First-principles data

compound	symmetry	case	functional	remark	result
AlN	-	As$_\text{N}$, neutral defects at 1e20 cm⁻³	r²SCAN + T-matrix and Boltzmann transport	this method missed its lab check	mean phonon-defect scattering rate τ⁻¹ at a frequency of 2 THz 1.4 ns⁻¹; mean phonon-defect scattering rate τ⁻¹ at a frequency of 3 THz 20 ns⁻¹; mean phonon-defect scattering rate τ⁻¹ at a frequency of 4 THz 350 ns⁻¹; mean phonon-defect scattering rate τ⁻¹ at a frequency of 6 THz 100 ns⁻¹; mean phonon-defect scattering rate τ⁻¹ at a frequency of 8 THz 110 ns⁻¹; mean phonon-defect scattering rate τ⁻¹ at a frequency of 12 THz 120 ns⁻¹
rhombohedral ZnInGaO$_4$	R3m, rhombohedral	Fe$_\text{In}$, ordered configuration, +2 charge state, 3 unpaired spins, carrier scattering excluded, defect density 1e20 cm⁻³	PBEsol (partly with r²SCAN force constants) + T-matrix and Boltzmann transport	the same calculation in r2SCAN missed its lab check on dopants that give free carriers; the defect's scattering is probably a little low; leaves out scattering by the defect's spin or reorientation; the change in the bonds probably reaches beyond the atoms calculated; the real, disordered material conducts heat much less well	mean phonon-defect scattering rate τ⁻¹ at a frequency of 0.5 THz 0.068 ns⁻¹; mean phonon-defect scattering rate τ⁻¹ at a frequency of 1 THz 0.92 ns⁻¹; mean phonon-defect scattering rate τ⁻¹ at a frequency of 1.5 THz 4.7 ns⁻¹; mean phonon-defect scattering rate τ⁻¹ at a frequency of 2 THz 27 ns⁻¹; mean phonon-defect scattering rate τ⁻¹ at a frequency of 3 THz 50 ns⁻¹; mean phonon-defect scattering rate τ⁻¹ at a frequency of 4 THz 92 ns⁻¹
β-Ga2O3	C2/m	Cu on Ga's site, octahedral Ga site, neutral, 2 unpaired electrons, 1e20 defects/cm³	r²SCAN + T-matrix and Boltzmann transport	this method missed its lab check; leaves out scattering by the defect's spin or reorientation	mean phonon-defect scattering rate τ⁻¹ at a frequency of 1.5 THz 0.28 ns⁻¹; mean phonon-defect scattering rate τ⁻¹ at a frequency of 2 THz 0.81 ns⁻¹; mean phonon-defect scattering rate τ⁻¹ at a frequency of 3 THz 3.0 ns⁻¹; mean phonon-defect scattering rate τ⁻¹ at a frequency of 4 THz 17 ns⁻¹; mean phonon-defect scattering rate τ⁻¹ at a frequency of 6 THz 28 ns⁻¹
4H-SiC	-	Li$_\text{Si}$, 4H phase, k-type Si position, uncharged, 3 unpaired e⁻, defect conc. 1E20/cm3	r²SCAN + T-matrix and Boltzmann transport	this method missed its lab check; leaves out scattering by the defect's spin or reorientation; the change in the bonds probably reaches beyond the atoms calculated	mean phonon-defect scattering rate τ⁻¹ at a frequency of 2 THz 0.64 ns⁻¹; mean phonon-defect scattering rate τ⁻¹ at a frequency of 3 THz 3.4 ns⁻¹; mean phonon-defect scattering rate τ⁻¹ at a frequency of 4 THz 12 ns⁻¹; mean phonon-defect scattering rate τ⁻¹ at a frequency of 6 THz 110 ns⁻¹; mean phonon-defect scattering rate τ⁻¹ at a frequency of 8 THz 170 ns⁻¹; mean phonon-defect scattering rate τ⁻¹ at a frequency of 12 THz 110 ns⁻¹
alpha-Al$_2$O$_3$	R$\bar{3}$c, rhombohedral	N$_\text{O}$, 1E20 defects/cm3 of charge +5, N shifted off its lattice site (interstitial-like, adjacent vacancy), phonon scattering by carriers not included	HSE06 (partly with r²SCAN force constants) + T-matrix and Boltzmann transport	the same calculation in r2SCAN missed its lab check on dopants that give free carriers; the defect's scattering is probably a little low	mean phonon-defect scattering rate τ⁻¹ at a frequency of 2 THz 3.7 ns⁻¹; mean phonon-defect scattering rate τ⁻¹ at a frequency of 3 THz 20 ns⁻¹; mean phonon-defect scattering rate τ⁻¹ at a frequency of 4 THz 84 ns⁻¹; mean phonon-defect scattering rate τ⁻¹ at a frequency of 6 THz 390 ns⁻¹; mean phonon-defect scattering rate τ⁻¹ at a frequency of 8 THz 350 ns⁻¹; mean phonon-defect scattering rate τ⁻¹ at a frequency of 12 THz 340 ns⁻¹
cubic diamond (C)	-	Ge$_\text{C}$, neutral defects at 1e20 cm⁻³	PBEsol (partly with r²SCAN force constants) + T-matrix and Boltzmann transport	the same calculation in r2SCAN missed its lab check	mean phonon-defect scattering rate τ⁻¹ at a frequency of 4 THz 1.8 ns⁻¹; mean phonon-defect scattering rate τ⁻¹ at a frequency of 6 THz 21 ns⁻¹; mean phonon-defect scattering rate τ⁻¹ at a frequency of 8 THz 440 ns⁻¹; mean phonon-defect scattering rate τ⁻¹ at a frequency of 12 THz 110 ns⁻¹; mean phonon-defect scattering rate τ⁻¹ at a frequency of 16 THz 96 ns⁻¹; mean phonon-defect scattering rate τ⁻¹ at a frequency of 24 THz 89 ns⁻¹
InP	-	C$_\text{In}$, charge state 0, 1 unpaired spin, C displaced from the lattice site, defect density 1e20 cm⁻³	r²SCAN + T-matrix and Boltzmann transport	this method missed its lab check; leaves out scattering by the defect's spin or reorientation	mean phonon-defect scattering rate τ⁻¹ at a frequency of 0.5 THz 0.089 ns⁻¹; mean phonon-defect scattering rate τ⁻¹ at a frequency of 1 THz 2.2 ns⁻¹; mean phonon-defect scattering rate τ⁻¹ at a frequency of 1.5 THz 25 ns⁻¹; mean phonon-defect scattering rate τ⁻¹ at a frequency of 2 THz 61 ns⁻¹; mean phonon-defect scattering rate τ⁻¹ at a frequency of 3 THz 120 ns⁻¹
ZnO	-	Nb$_\text{Zn}$, q = +3, n$_{def}$ = 1 × 10²⁰ cm⁻³, no scattering by free carriers	r²SCAN + T-matrix and Boltzmann transport	this method missed its lab check on dopants that give free carriers; the defect's scattering is probably a little low; the change in the bonds probably reaches beyond the atoms calculated	mean phonon-defect scattering rate τ⁻¹ at a frequency of 1.5 THz 27 ns⁻¹; mean phonon-defect scattering rate τ⁻¹ at a frequency of 2 THz 70 ns⁻¹; mean phonon-defect scattering rate τ⁻¹ at a frequency of 3 THz 110 ns⁻¹; mean phonon-defect scattering rate τ⁻¹ at a frequency of 4 THz 100 ns⁻¹
zinc-blende GeSi	F$\bar{4}$3m, cubic	Ga$_\text{Si}$, ordered cell, defect charge -1, defect density 1e20 cm⁻³, scattering by free carriers not included	r²SCAN + T-matrix and Boltzmann transport	this method missed its lab check on dopants that give free carriers; the real, disordered material conducts heat much less well	mean phonon-defect scattering rate τ⁻¹ at a frequency of 0.5 THz 0.0048 ns⁻¹; mean phonon-defect scattering rate τ⁻¹ at a frequency of 1 THz 0.092 ns⁻¹; mean phonon-defect scattering rate τ⁻¹ at a frequency of 1.5 THz 0.71 ns⁻¹; mean phonon-defect scattering rate τ⁻¹ at a frequency of 2 THz 6.1 ns⁻¹; mean phonon-defect scattering rate τ⁻¹ at a frequency of 3 THz 60 ns⁻¹; mean phonon-defect scattering rate τ⁻¹ at a frequency of 4 THz 31 ns⁻¹
MgO	Fm-3m	P on O's site, charge -1, no free-carrier scattering, 1e20 defects/cm³	HSE06 (partly with r²SCAN force constants) + T-matrix and Boltzmann transport	the same calculation in r2SCAN missed its lab check on dopants that give free carriers; the defect's scattering is probably a little low	mean phonon-defect scattering rate τ⁻¹ at a frequency of 2 THz 0.31 ns⁻¹; mean phonon-defect scattering rate τ⁻¹ at a frequency of 3 THz 2.2 ns⁻¹; mean phonon-defect scattering rate τ⁻¹ at a frequency of 4 THz 12 ns⁻¹; mean phonon-defect scattering rate τ⁻¹ at a frequency of 6 THz 350 ns⁻¹; mean phonon-defect scattering rate τ⁻¹ at a frequency of 8 THz 180 ns⁻¹; mean phonon-defect scattering rate τ⁻¹ at a frequency of 12 THz 260 ns⁻¹
AlAs	-	Mo$_\text{Al}$, q = +1, S = 2/2, without phonon–carrier scattering, n$_{def}$ = 1×10²⁰ cm⁻³	HSE06 (partly with r²SCAN force constants) + T-matrix and Boltzmann transport	the same calculation in r2SCAN missed its lab check on dopants that give free carriers; the defect's scattering is probably a little low; leaves out scattering by the defect's spin or reorientation	mean phonon-defect scattering rate τ⁻¹ at a frequency of 0.5 THz 0.024 ns⁻¹; mean phonon-defect scattering rate τ⁻¹ at a frequency of 1 THz 0.47 ns⁻¹; mean phonon-defect scattering rate τ⁻¹ at a frequency of 1.5 THz 3.9 ns⁻¹; mean phonon-defect scattering rate τ⁻¹ at a frequency of 2 THz 51 ns⁻¹; mean phonon-defect scattering rate τ⁻¹ at a frequency of 3 THz 59 ns⁻¹; mean phonon-defect scattering rate τ⁻¹ at a frequency of 4 THz 50 ns⁻¹
β-Si3N4	P63/m	Sb on Si's site, charge +1, no free-carrier scattering, 1e20 defects/cm³	r²SCAN + T-matrix and Boltzmann transport	this method missed its lab check on dopants that give free carriers; the defect's scattering is probably a little low; this method makes the pure crystal's conductivity far too high	mean phonon-defect scattering rate τ⁻¹ at a frequency of 2 THz 3.1 ns⁻¹; mean phonon-defect scattering rate τ⁻¹ at a frequency of 3 THz 54 ns⁻¹; mean phonon-defect scattering rate τ⁻¹ at a frequency of 4 THz 300 ns⁻¹; mean phonon-defect scattering rate τ⁻¹ at a frequency of 6 THz 140 ns⁻¹; mean phonon-defect scattering rate τ⁻¹ at a frequency of 8 THz 130 ns⁻¹; mean phonon-defect scattering rate τ⁻¹ at a frequency of 12 THz 120 ns⁻¹
bixbyite In$_2$O$_3$	Ia$\bar{3}$, cubic	La$_\text{In}$, In(C2) site, charge q = 0, n$_{def}$ = 1e20 cm⁻³	r²SCAN + T-matrix and Boltzmann transport	this method missed its lab check	mean phonon-defect scattering rate τ⁻¹ at a frequency of 0.5 THz 0.023 ns⁻¹; mean phonon-defect scattering rate τ⁻¹ at a frequency of 1 THz 0.42 ns⁻¹; mean phonon-defect scattering rate τ⁻¹ at a frequency of 1.5 THz 3.7 ns⁻¹; mean phonon-defect scattering rate τ⁻¹ at a frequency of 2 THz 36 ns⁻¹; mean phonon-defect scattering rate τ⁻¹ at a frequency of 3 THz 50 ns⁻¹; mean phonon-defect scattering rate τ⁻¹ at a frequency of 4 THz 35 ns⁻¹